Computed values

We ran r2SCAN on HSE06 geometries on Sc on Al's site next to a vacancy of N in wurtzite AlN [P63mc] (charge 0, spin 1/2, about Cs symmetry, nucleus: Al with 3 N at 1.88 to 1.90 Å, 2.93 Å from the atom with the most spin) and found that its ²⁷Al nuclear quadrupole coupling constant (NQCC) is 9.89 MHz and its net unpaired spin inside the atomic Voronoi polyhedron is 0.038 electrons. We ran r2SCAN on HSE06 geometries on a beryllium atom occupying an aluminum lattice site in alpha-Al₂O₃ [R3̄c] (charge +2, spin 3/2, about C3 symmetry, nucleus: Al with 6 O at 1.85 to 1.97 Å, 3.41 Å from the atom with the most spin, mean of 3 alike) and found that its ²⁷Al nuclear quadrupole coupling constant (NQCC) is 1.84 MHz and its net unpaired spin inside the atomic Voronoi polyhedron is -0.001 electrons.